HSE12s gives ZnIr2Zr (P4/mmm) (biaxially strained by -0.75% in the (110) plane) a calculated band gap E_g of 0.00 eV.

GGA-PBEsol gives Lu2NiZnSi2 (Pmm2) (remark: doubtful: it relaxed to a cell whose proportions differ from the given one's by over 8%) a lowest zone-centre optic mode frequency (negative when imaginary) of 88.21 1/cm.

PET-OMat-S (machine-learned potential) gives Al2Ga3As4Sb (Imm2) (remark: without LO-TO splitting) a highest-frequency Γ mode without LO–TO splitting of 363 1/cm.

r²SCAN predicts that Ta4TiZr3Si4 (Amm2) has a mean Ti–neighbor distance (5 nearest neighbors) of 2.769 Å.